First-principles data

the Fe-Pt compound Fe<sub>4</sub>Pt (I4/m, No. 87) (transition: Curie) was studied in r2SCAN linear response, Monte Carlo, where its linear-response Curie temperature T<sub>C</sub> equals 1787 K.